At the HSE06@PBE level, the (001) surface plane of monoclinic zinc tungstate (7.5 Å thick) shows a computed band gap Eg of 4.56 eV.
According to PET-OMAD-S (machine-learned potential), the (11-20) surface of TaNbN2 (P-6m2) (8.9 Å film) has a surface formation energy of 2.56 J/m^2.